crystal, symmetry, method, formation energy from the elements [eV/atom], observed
CaGeO3, Imma, DFT-r2SCAN, -2.46, "CaGeO3 (triclinic, P-1): formation enthalpy -1285.3 kJ/mol (298 K)"
Pm3Zn2, P4/mmm, DFT-r2SCAN, -0.28, -
NaN, Pnma, DFT-r2SCAN, -0.09, -
WMo7O24, Cm, r2SCAN+U, -1.93, -
K2BaYSe3I, P21/m, DFT-r2SCAN, -1.98, -
Si(SeO3)2, P21/c, DFT-r2SCAN, -1.42, -
KCaVO4, P21/c, DFT-HSE06, -2.67, -
BaCd2As2, I4/mmm, HSEsol, -0.71, -
Sn4GePI, I-4, r2SCANh, -0.03, -
LiMg2NTe, P4/mmm, DFT-r2SCAN, -0.90, -
As2O2S, P1, r2SCAN+rVV10, -0.89, -
CaYP2, R-3m, DFT-r2SCAN, -1.39, -
TlAgCd2Te4, Pmn21, r2SCAN+rVV10, -0.30, -
Sr3SnI2, Fddd, r2SCAN+rVV10, -1.34, -
HfAs2Se2, R-3m, r2SCAN+rVV10, -0.91, -
PbInTeI, R3m, r2SCAN+rVV10, -0.47, -
Nb3S4, P63/m, DFT-r2SCAN, -1.30, -
C15 YFe2, Fd-3m, DFT-r2SCAN, 0.05, -
InS, P63/mmc, r2SCAN+rVV10, -0.69, InS (Pnnm): formation enthalpy -0.716 eV/atom (298 K)
Pt3Al4Si4, Ibam, DFT-r2SCAN, -0.42, -
Sc4SeS3, Cmmm, DFT-r2SCAN, -2.04, -
NdBi2, Cmce, r2SCAN+rVV10, -0.79, -
Pt4TeSe4, P-3m1, vdW-DF3-opt2, -0.24, -
TbInF4, Cm, DFT-r2SCAN, -3.52, -